r2SCAN+rVV10 predicts that hexagonal AcN (space group P6₃mc) has a bulk elastic modulus of 81 GPa.
DFT-r2SCAN predicts that tetragonal ScNi₂Ge₃ (space group I4/mmm) has a bulk elastic modulus of 127 GPa.
DFT-r2SCAN gives orthorhombic MgCdSeS (space group Pca2₁) a bulk elastic modulus of 55 GPa.
DFT-r2SCAN predicts that Ti3MnCo4 (space group R-3m) has a bulk elastic modulus of 164 GPa.